Relaxed structures from a DFT study of CH4 adsorbed on Ir(100)

They can include metastable forms and reference structures, such as a clean host or a free molecule. Learned potentials proposed many of the starting structures, and made any amorphous part.

A slab (CH4Ir80), relaxed in rev-vdW-DF2 with the first 48 atoms held:
85
Lattice="10.9144 0 0 0 10.9144 0 0 0 25" pbc="T T F"
Ir 0 0 6
Ir 2.729 0 6
Ir 5.457 0 6
Ir 8.186 0 6
Ir 0 2.729 6
Ir 2.729 2.729 6
Ir 5.457 2.729 6
Ir 8.186 2.729 6
Ir 0 5.457 6
Ir 2.729 5.457 6
Ir 5.457 5.457 6
Ir 8.186 5.457 6
Ir 0 8.186 6
Ir 2.729 8.186 6
Ir 5.457 8.186 6
Ir 8.186 8.186 6
Ir 1.364 1.364 7.929
Ir 4.093 1.364 7.929
Ir 6.822 1.364 7.929
Ir 9.55 1.364 7.929
Ir 1.364 4.093 7.929
Ir 4.093 4.093 7.929
Ir 6.822 4.093 7.929
Ir 9.55 4.093 7.929
Ir 1.364 6.822 7.929
Ir 4.093 6.822 7.929
Ir 6.822 6.822 7.929
Ir 9.55 6.822 7.929
Ir 1.364 9.55 7.929
Ir 4.093 9.55 7.929
Ir 6.822 9.55 7.929
Ir 9.55 9.55 7.929
Ir 0 0 9.859
Ir 2.729 0 9.859
Ir 5.457 0 9.859
Ir 8.186 0 9.859
Ir 0 2.729 9.859
Ir 2.729 2.729 9.859
Ir 5.457 2.729 9.859
Ir 8.186 2.729 9.859
Ir 0 5.457 9.859
Ir 2.729 5.457 9.859
Ir 5.457 5.457 9.859
Ir 8.186 5.457 9.859
Ir 0 8.186 9.859
Ir 2.729 8.186 9.859
Ir 5.457 8.186 9.859
Ir 8.186 8.186 9.859
Ir 1.365 1.364 11.82
Ir 4.093 1.364 11.821
Ir 6.821 1.364 11.82
Ir 9.551 1.365 11.82
Ir 1.365 4.092 11.819
Ir 4.093 4.092 11.82
Ir 6.822 4.094 11.82
Ir 9.55 4.094 11.821
Ir 1.364 6.822 11.82
Ir 4.093 6.822 11.82
Ir 6.822 6.821 11.821
Ir 9.55 6.821 11.821
Ir 1.365 9.551 11.82
Ir 4.092 9.55 11.82
Ir 6.821 9.55 11.819
Ir 9.551 9.55 11.82
Ir 0 0 13.64
Ir 2.729 0 13.64
Ir 5.457 0 13.64
Ir 8.186 0 13.639
Ir -0.001 2.729 13.641
Ir 2.729 2.729 13.64
Ir 5.458 2.729 13.641
Ir 8.186 2.726 13.64
Ir 0.004 5.457 13.639
Ir 2.729 5.457 13.639
Ir 5.455 5.457 13.64
Ir 8.184 5.455 13.648
Ir -0.001 8.185 13.64
Ir 2.729 8.186 13.64
Ir 5.458 8.185 13.641
Ir 8.186 8.19 13.639
H 8.157 5.444 16.267
H 9.718 5.883 17.034
H 8.388 7.084 16.956
C 8.632 6.022 17.081
H 8.245 5.657 18.041

A slab (CH4Ir80), relaxed in rev-vdW-DF2 with the first 48 atoms held:
85
Lattice="10.9144 0 0 0 10.9144 0 0 0 25" pbc="T T F"
Ir 0 0 6
Ir 2.729 0 6
Ir 5.457 0 6
Ir 8.186 0 6
Ir 0 2.729 6
Ir 2.729 2.729 6
Ir 5.457 2.729 6
Ir 8.186 2.729 6
Ir 0 5.457 6
Ir 2.729 5.457 6
Ir 5.457 5.457 6
Ir 8.186 5.457 6
Ir 0 8.186 6
Ir 2.729 8.186 6
Ir 5.457 8.186 6
Ir 8.186 8.186 6
Ir 1.364 1.364 7.929
Ir 4.093 1.364 7.929
Ir 6.822 1.364 7.929
Ir 9.55 1.364 7.929
Ir 1.364 4.093 7.929
Ir 4.093 4.093 7.929
Ir 6.822 4.093 7.929
Ir 9.55 4.093 7.929
Ir 1.364 6.822 7.929
Ir 4.093 6.822 7.929
Ir 6.822 6.822 7.929
Ir 9.55 6.822 7.929
Ir 1.364 9.55 7.929
Ir 4.093 9.55 7.929
Ir 6.822 9.55 7.929
Ir 9.55 9.55 7.929
Ir 0 0 9.859
Ir 2.729 0 9.859
Ir 5.457 0 9.859
Ir 8.186 0 9.859
Ir 0 2.729 9.859
Ir 2.729 2.729 9.859
Ir 5.457 2.729 9.859
Ir 8.186 2.729 9.859
Ir 0 5.457 9.859
Ir 2.729 5.457 9.859
Ir 5.457 5.457 9.859
Ir 8.186 5.457 9.859
Ir 0 8.186 9.859
Ir 2.729 8.186 9.859
Ir 5.457 8.186 9.859
Ir 8.186 8.186 9.859
Ir 1.364 1.365 11.821
Ir 4.093 1.363 11.819
Ir 6.822 1.364 11.82
Ir 9.551 1.365 11.82
Ir 1.364 4.092 11.821
Ir 4.093 4.094 11.82
Ir 6.822 4.093 11.82
Ir 9.551 4.092 11.821
Ir 1.365 6.822 11.82
Ir 4.093 6.822 11.82
Ir 6.821 6.822 11.82
Ir 9.549 6.822 11.819
Ir 4.093 9.55 11.82
Ir 6.821 9.55 11.821
Ir 1.365 9.55 11.82
Ir 9.549 9.55 11.82
Ir 2.728 0.001 13.64
Ir 5.457 0 13.64
Ir 8.187 0.001 13.64
Ir 2.733 2.729 13.639
Ir 5.457 2.729 13.639
Ir 8.183 2.729 13.64
Ir 10.912 2.727 13.649
Ir 0 5.461 13.639
Ir 2.728 5.456 13.64
Ir 5.457 5.457 13.64
Ir 8.187 5.457 13.641
Ir 0 8.186 13.639
Ir 2.728 8.186 13.64
Ir 5.457 8.186 13.64
Ir 8.186 8.186 13.64
Ir 0 10.911 13.639
H 10.846 2.671 16.227
H 1.537 2.81 17.015
H 0.406 4.204 17.03
C 0.484 3.111 17.078
H 0.04 2.74 18.01

A slab (CH4Ir80), relaxed in rev-vdW-DF2 with the first 48 atoms held:
85
Lattice="10.9144 0 0 0 10.9144 0 0 0 25" pbc="T T F"
Ir 0 0 6
Ir 2.729 0 6
Ir 5.457 0 6
Ir 8.186 0 6
Ir 0 2.729 6
Ir 2.729 2.729 6
Ir 5.457 2.729 6
Ir 8.186 2.729 6
Ir 0 5.457 6
Ir 2.729 5.457 6
Ir 5.457 5.457 6
Ir 8.186 5.457 6
Ir 0 8.186 6
Ir 2.729 8.186 6
Ir 5.457 8.186 6
Ir 8.186 8.186 6
Ir 1.364 1.364 7.929
Ir 4.093 1.364 7.929
Ir 6.822 1.364 7.929
Ir 9.55 1.364 7.929
Ir 1.364 4.093 7.929
Ir 4.093 4.093 7.929
Ir 6.822 4.093 7.929
Ir 9.55 4.093 7.929
Ir 1.364 6.822 7.929
Ir 4.093 6.822 7.929
Ir 6.822 6.822 7.929
Ir 9.55 6.822 7.929
Ir 1.364 9.55 7.929
Ir 4.093 9.55 7.929
Ir 6.822 9.55 7.929
Ir 9.55 9.55 7.929
Ir 0 0 9.859
Ir 2.729 0 9.859
Ir 5.457 0 9.859
Ir 8.186 0 9.859
Ir 0 2.729 9.859
Ir 2.729 2.729 9.859
Ir 5.457 2.729 9.859
Ir 8.186 2.729 9.859
Ir 0 5.457 9.859
Ir 2.729 5.457 9.859
Ir 5.457 5.457 9.859
Ir 8.186 5.457 9.859
Ir 0 8.186 9.859
Ir 2.729 8.186 9.859
Ir 5.457 8.186 9.859
Ir 8.186 8.186 9.859
Ir 1.364 1.365 11.82
Ir 4.094 1.364 11.82
Ir 6.822 1.364 11.821
Ir 9.55 1.364 11.82
Ir 1.365 4.094 11.821
Ir 4.092 4.094 11.82
Ir 6.822 4.092 11.82
Ir 9.55 4.092 11.819
Ir 1.365 6.821 11.821
Ir 4.092 6.821 11.821
Ir 6.821 6.822 11.82
Ir 9.55 6.822 11.82
Ir 1.364 9.55 11.82
Ir 4.094 9.55 11.819
Ir 6.822 9.55 11.82
Ir 9.55 9.551 11.82
Ir 0 0 13.64
Ir 2.729 0 13.639
Ir 5.457 0 13.64
Ir 8.186 0 13.64
Ir 0.001 2.73 13.641
Ir 2.729 2.726 13.64
Ir 5.457 2.729 13.64
Ir 8.186 2.729 13.64
Ir 2.731 5.455 13.648
Ir 5.46 5.457 13.64
Ir 8.186 5.457 13.639
Ir 10.91 5.457 13.639
Ir 0.001 8.185 13.64
Ir 2.729 8.19 13.639
Ir 5.456 8.185 13.641
Ir 8.186 8.186 13.64
H 2.773 5.417 16.25
H 1.148 5.598 16.987
H 2.311 6.965 17.029
C 2.205 5.874 17.081
H 2.61 5.5 18.028

A slab (CH4Ir80), relaxed in rev-vdW-DF2 with the first 48 atoms held:
85
Lattice="10.9144 0 0 0 10.9144 0 0 0 25" pbc="T T F"
Ir 0 0 6
Ir 2.729 0 6
Ir 5.457 0 6
Ir 8.186 0 6
Ir 0 2.729 6
Ir 2.729 2.729 6
Ir 5.457 2.729 6
Ir 8.186 2.729 6
Ir 0 5.457 6
Ir 2.729 5.457 6
Ir 5.457 5.457 6
Ir 8.186 5.457 6
Ir 0 8.186 6
Ir 2.729 8.186 6
Ir 5.457 8.186 6
Ir 8.186 8.186 6
Ir 1.364 1.364 7.929
Ir 4.093 1.364 7.929
Ir 6.822 1.364 7.929
Ir 9.55 1.364 7.929
Ir 1.364 4.093 7.929
Ir 4.093 4.093 7.929
Ir 6.822 4.093 7.929
Ir 9.55 4.093 7.929
Ir 1.364 6.822 7.929
Ir 4.093 6.822 7.929
Ir 6.822 6.822 7.929
Ir 9.55 6.822 7.929
Ir 1.364 9.55 7.929
Ir 4.093 9.55 7.929
Ir 6.822 9.55 7.929
Ir 9.55 9.55 7.929
Ir 0 0 9.859
Ir 2.729 0 9.859
Ir 5.457 0 9.859
Ir 8.186 0 9.859
Ir 0 2.729 9.859
Ir 2.729 2.729 9.859
Ir 5.457 2.729 9.859
Ir 8.186 2.729 9.859
Ir 0 5.457 9.859
Ir 2.729 5.457 9.859
Ir 5.457 5.457 9.859
Ir 8.186 5.457 9.859
Ir 0 8.186 9.859
Ir 2.729 8.186 9.859
Ir 5.457 8.186 9.859
Ir 8.186 8.186 9.859
Ir 1.364 1.364 11.82
Ir 4.093 1.365 11.82
Ir 6.822 1.364 11.82
Ir 9.55 1.364 11.821
Ir 1.365 4.094 11.82
Ir 4.092 4.094 11.821
Ir 6.822 4.092 11.819
Ir 9.55 4.092 11.82
Ir 1.365 6.821 11.821
Ir 4.092 6.821 11.821
Ir 6.822 6.822 11.82
Ir 9.55 6.822 11.82
Ir 1.363 9.55 11.819
Ir 4.094 9.55 11.82
Ir 6.822 9.551 11.82
Ir 9.55 9.55 11.82
Ir 0 0 13.64
Ir 2.729 0 13.639
Ir 5.457 0 13.64
Ir 8.186 0 13.64
Ir 0.001 2.729 13.64
Ir 2.729 2.726 13.64
Ir 5.457 2.729 13.64
Ir 8.186 2.729 13.64
Ir 2.727 5.455 13.648
Ir 5.461 5.457 13.639
Ir 8.186 5.457 13.639
Ir 10.912 5.457 13.64
Ir 0.001 8.185 13.64
Ir 2.729 8.19 13.639
Ir 5.456 8.185 13.64
Ir 8.186 8.186 13.64
H 2.685 5.412 16.259
H 4.242 5.856 17.031
H 2.895 7.041 16.978
C 3.153 5.98 17.082
H 2.773 5.592 18.035

A slab (CH4Ir80), relaxed in rev-vdW-DF2 with the first 48 atoms held:
85
Lattice="10.9144 0 0 0 10.9144 0 0 0 25" pbc="T T F"
Ir 0 0 6
Ir 2.729 0 6
Ir 5.457 0 6
Ir 8.186 0 6
Ir 0 2.729 6
Ir 2.729 2.729 6
Ir 5.457 2.729 6
Ir 8.186 2.729 6
Ir 0 5.457 6
Ir 2.729 5.457 6
Ir 5.457 5.457 6
Ir 8.186 5.457 6
Ir 0 8.186 6
Ir 2.729 8.186 6
Ir 5.457 8.186 6
Ir 8.186 8.186 6
Ir 1.364 1.364 7.929
Ir 4.093 1.364 7.929
Ir 6.822 1.364 7.929
Ir 9.55 1.364 7.929
Ir 1.364 4.093 7.929
Ir 4.093 4.093 7.929
Ir 6.822 4.093 7.929
Ir 9.55 4.093 7.929
Ir 1.364 6.822 7.929
Ir 4.093 6.822 7.929
Ir 6.822 6.822 7.929
Ir 9.55 6.822 7.929
Ir 1.364 9.55 7.929
Ir 4.093 9.55 7.929
Ir 6.822 9.55 7.929
Ir 9.55 9.55 7.929
Ir 0 0 9.859
Ir 2.729 0 9.859
Ir 5.457 0 9.859
Ir 8.186 0 9.859
Ir 0 2.729 9.859
Ir 2.729 2.729 9.859
Ir 5.457 2.729 9.859
Ir 8.186 2.729 9.859
Ir 0 5.457 9.859
Ir 2.729 5.457 9.859
Ir 5.457 5.457 9.859
Ir 8.186 5.457 9.859
Ir 0 8.186 9.859
Ir 2.729 8.186 9.859
Ir 5.457 8.186 9.859
Ir 8.186 8.186 9.859
Ir 1.364 1.364 11.82
Ir 4.092 1.364 11.819
Ir 6.822 1.364 11.82
Ir 9.551 1.364 11.82
Ir 1.365 4.093 11.82
Ir 4.093 4.093 11.821
Ir 6.821 4.093 11.821
Ir 9.55 4.093 11.82
Ir 1.364 6.822 11.82
Ir 4.093 6.821 11.82
Ir 6.821 6.821 11.82
Ir 9.55 6.822 11.819
Ir 6.822 9.55 11.82
Ir 1.364 9.55 11.821
Ir 4.092 9.55 11.82
Ir 9.55 9.55 11.82
Ir 0 0 13.64
Ir 2.729 0 13.64
Ir 5.457 0 13.64
Ir 8.186 0 13.64
Ir 0 2.729 13.64
Ir 2.729 2.729 13.64
Ir 5.457 2.725 13.639
Ir 8.185 2.729 13.64
Ir 0 5.457 13.64
Ir 2.727 5.457 13.64
Ir 5.455 5.46 13.646
Ir 8.189 5.457 13.639
Ir 0 8.186 13.64
Ir 2.729 8.185 13.64
Ir 5.457 8.188 13.64
Ir 8.185 8.185 13.641
H 5.443 5.403 16.355
H 5.604 3.703 16.907
H 7.009 4.814 17.002
C 5.919 4.737 17.096
H 5.605 5.046 18.101
